{"formula": "PbCd2STe2", "sg": "P3m1", "xc": "DD-RSH-CAM", "computed smallest direct gap [eV]": 2.188}